Calculated properties

Formula & Space group & System & Method & Remark & Result & experiment \\
\hline
VSe2 & Pnma & on the lattice of HfSe2 & r²SCAN & doubtful & minimum optical phonon frequency ω$_{min}$ at the Γ point (imaginary modes negative) -79.14 cm-1 & - \\
Sn3N4 & Pnma & on the lattice of Zr3N4 & HSE06 & - & computed band-gap energy 1.33 eV & unstrained Sn3N4 (γ, spinel, Fd-3m): band gap 1.55 eV \\